DFT results

| Formula | Functional | Remark | Result |
|---|---|---|---|
| an O vacancy in amorphous In-Hf-Zn oxide (In:Hf:Zn = 3:1:2) | r2SCAN | a learned potential made the glass; not checked against measurements | σ of the lowest one-hop vacancy barrier over sites, charge +2 0.25 eV |
| substitutional hydrogen on an oxygen site, H_O, in amorphous indium tin zinc oxide (In:Sn:Zn = 1:1:1) | HSE06 | a learned potential made the glass; not checked against measurements; in r2SCAN it would probably ionise first at some sites | standard deviation among sites of the lowest single-hop barrier for hydrogen hopping from a metal to a hydroxyl, charge state +1 0.35 eV; spread (1σ) over sites in the smallest single-hop diffusion barrier of H among the cations, charge state +1 0.48 eV |